DFT results

When Hf<sub>3</sub>VCo<sub>4</sub> (space group P4/mmm) ((001)-plane biaxial strain: -1%) is calculated with PBEsol, the strain normal to the (001) plane is 1.572 %.
We ran r2SCAN on Ba<sub>2</sub>Au<sub>4</sub>Zn<sub>3</sub>Ga (space group P-4m2) ((001)-plane biaxial strain: +3%) and found that its strain normal to the (001) plane is -3.626 %.
When Cs2HI (space group P4/mbm) (+0.5% biaxial strain in the (001) plane) is calculated with r2SCAN, the strain normal to the (001) plane is -0.167 %.
When trirutile Ta<sub>2</sub>VO<sub>6</sub> ((001)-plane biaxial strain: +2%) is calculated with r2SCAN (remark: not the ground state), the strain normal to the (001) plane is -1.343 %.
We ran r2SCAN on Fe<sub>5</sub>Co<sub>2</sub>Ni (space group I4/mmm) ((001)-plane biaxial strain: +1%) and found that its strain normal to the (001) plane is -1.032 %.
We ran HSE06 on AgCuCdSiTe<sub>4</sub> (space group I-4) ((001)-plane biaxial strain: +1.6%) and found that its strain normal to the (001) plane is -2.182 %.
We ran r2SCAN on Zr<sub>3</sub>Co<sub>2</sub>Cu (space group P4/mmm) ((001)-plane biaxial strain: -0.5%) and found that its strain normal to the (001) plane is 0.601 %.
We ran r2SCAN on YbMn2Ge2 (space group I4/mmm) (-0.8% biaxial strain in the (001) plane) (remark: not the ground state) and found that its strain normal to the (001) plane is 0.508 %.
We ran HSE06 on KLiCrO<sub>4</sub> (space group I-4) ((001)-plane biaxial strain: +2%) and found that its strain normal to the (001) plane is -2.526 %.
When V<sub>2</sub>PdSi<sub>2</sub> (space group P4/mbm) ((001)-plane biaxial strain: -2.25%) is calculated with r2SCAN, the strain normal to the (001) plane is 2.931 %.
We ran r2SCAN on RuIrNi<sub>3</sub>Al<sub>5</sub> (space group P4mm) ((001)-plane biaxial strain: +1%) and found that its strain normal to the (001) plane is -1.338 %.
We ran PBEsol on BaSrTi2Sn4O12 (space group I4mm) (+2% biaxial strain in the (001) plane) and found that its strain normal to the (001) plane is -2.570 %.
We ran PBEsol on Sc<sub>4</sub>CoCu<sub>3</sub> (space group P4/mmm) ((001)-plane biaxial strain: -2.4%) and found that its strain normal to the (001) plane is 3.003 %.
When α-NbPd<sub>3</sub> ((001)-plane biaxial strain: -1.2%) is calculated with r2SCAN, the strain normal to the (001) plane is 1.311 %.
When NbCoSe2 (space group P-4m2) (+1.2% biaxial strain in the (001) plane) is calculated with rVV10, the strain normal to the (001) plane is -1.069 %.
We ran HSE06 on Na<sub>2</sub>SiMoN<sub>4</sub> (space group I-4) ((001)-plane biaxial strain: +1.5%) and found that its strain normal to the (001) plane is -1.586 %.
When PuPt2Si2 (space group P4/nmm) (+1% biaxial strain in the (001) plane) is calculated with PBEsol (remark: not the ground state), the strain normal to the (001) plane is -1.155 %.
We ran r2SCAN on PdNi<sub>2</sub>In (space group P4/mmm) ((001)-plane biaxial strain: +2%) and found that its strain normal to the (001) plane is -2.831 %.
We ran r2SCAN on LaAu2Li2 (space group I4/mmm) (+1.6% biaxial strain in the (001) plane) and found that its strain normal to the (001) plane is -1.510 %.
When Pb<sub>3</sub>Ge<sub>2</sub>Sn (space group I-4m2) ((001)-plane biaxial strain: -1.5%) is calculated with r2SCAN, the strain normal to the (001) plane is 1.959 %.
When Ru<sub>3</sub>Co<sub>3</sub>Ni (space group I4mm) ((001)-plane biaxial strain: -3%) is calculated with PBEsol, the strain normal to the (001) plane is 3.256 %.
We ran PBEsol on USbBi (space group P4/nmm) ((001)-plane biaxial strain: +1.2%) and found that its strain normal to the (001) plane is -0.661 %.
When ScMn<sub>2</sub>Al<sub>5</sub> (space group I4/mmm) ((001)-plane biaxial strain: +1.6%) is calculated with r2SCAN, the strain normal to the (001) plane is -0.867 %.
When Ba2Bi2O5 (space group Ima2) (-4.5% biaxial strain in the (001) plane) is calculated with HSE06, the strain normal to the (001) plane is 3.650 %.
We ran r2SCAN on Hf<sub>4</sub>NbC<sub>4</sub> (space group I4/m) ((001)-plane biaxial strain: -2%) and found that its strain normal to the (001) plane is 1.434 %.
When ordered HfGe<sub>0.5</sub>Si<sub>0.5</sub>O<sub>4</sub> (space group P-4m2) ((001)-plane biaxial strain: +1%) is calculated with PBEsol, the strain normal to the (001) plane is -1.006 %.
We ran r2SCAN on BaPdSiGe2 (space group No. 107) (+1.5% biaxial strain in the (001) plane) and found that its strain normal to the (001) plane is -1.182 %.
When Cr<sub>4</sub>Al<sub>3</sub> (space group I4/mmm) ((001)-plane biaxial strain: +1.6%) is calculated with r2SCAN (remark: doubtful), the strain normal to the (001) plane is -1.102 %.
We ran r2SCAN on PdNiSn2 (space group P4mm) (+3% biaxial strain in the (001) plane) and found that its strain normal to the (001) plane is -1.494 %.
We ran r2SCAN on Hf<sub>3</sub>Ga<sub>2</sub> (space group P4/mbm) ((001)-plane biaxial strain: +3%) and found that its strain normal to the (001) plane is -4.990 %.
We ran r2SCAN on yttrium lutetium phosphide (Y4LuP5) (space group No. 87) (+3% biaxial strain in the (001) plane) and found that its strain normal to the (001) plane is -0.865 %.
We ran r2SCAN on MoRh (space group P4/mmm) ((001)-plane biaxial strain: -2.4%) and found that its strain normal to the (001) plane is 2.099 %.